Simulation summary

HSE gives Zn5Pd6Hf(010) (Cmmm, No. 65) (12.0 Å film) (remark: doubtful) a density of states within about 0.2 eV of the Fermi energy of 0.415 states/eV per atom.
r²SCAN predicts that Bi2VTi4 (I4/mcm, No. 140) has an elastic stiffness constant C33 of 137.3 GPa, an elastic stiffness constant C44 of 34.27 GPa, a Poisson's ratio (Voigt–Reuss–Hill average) of 0.247, a longitudinal wave speed c_L in a polycrystal of 4.100 km/s, a transverse wave speed c_T in a polycrystalline solid of 2.377 km/s and a θ_D from elastic constants of 286.9 K.
GGA-PBEsol gives a substitutional hafnium impurity at the yttrium site in AgYMg2 (Cmcm, No. 63) (1 in 8) a density of states within about 0.4 eV of the Fermi energy of 0.640 states/eV per atom.
HSE predicts that SnZnTl2Se4(100) (I-42m, No. 121) (12.0 Å film) has a theoretical bandgap of 1.35 eV.
GGA-PBEsol predicts that CsRbHgTe (P4222) has a mean atomic volume of 40.4 Å³/atom.
r²SCAN gives W6Ta5Ti(001) (Immm, No. 71) (6.8 Å film) a ⟨d_NN⟩ of 2.740 Å, a distance between the top and bottom atomic planes of the slab of 4.487 Å and a shortest interatomic distance of 2.732 Å.
r2SCAN+D3(BJ)-ATM predicts that a substitutional mercury impurity at the aluminum site (next to 1 Cl) in Al2Te2ClI (Cm, No. 8) (1 in 12) has a ΔE_sub of 2.82 eV.
r2SCAN+SOC gives AgSc2Si2 (P4/mbm, No. 127) a density of states within about 0.4 eV of the Fermi energy of 0.454 states/eV per atom.
GGA-PBEsol predicts that Ta substituting for Zr in a sheet of ZrTiI4 (1 in 6) has a work function of 3.80 eV.
HSE gives SnAu2(001) (I4/mmm, No. 139) (12.7 Å film) (remark: doubtful: it includes the strain energy of another functional's geometry) a surface formation energy of 0.96 J/m^2.
HSE06+D3(BJ) gives As2SO (P-1, No. 2) (remark: doubtful: the cell and its end members may not have kept one structure) an AsS–AsO mixing energy (C2/m endmembers as reference) of 32.56 meV atom⁻¹.
HSE predicts that the (10-11) surface of RhPt3Pd3 (R-3) (11.4 Å film) has a theoretical bandgap of 0.00 eV.